DFT results

## N_O in low-density a-InGaZnO4 (5.24 g/cm³), O site originally coordinated by two Ga at 1.86 and 1.90 Å and two Zn at 2.03 and 2.27 Å
HSE06 (relaxed in HSE06) results
remark: a learned potential made the glass; not checked against measurements, and a related check on crystals missed; one site in one model
O vacancy filling energy relative to ½N2 (q = 0 empty, q = -1 filled, EF at the CBM, negative if exothermic): -0.84 eV
O vacancy filling energy relative to ½N2 (q = +2 empty, q = -1 filled, EF at the CBM, negative if exothermic): -0.53 eV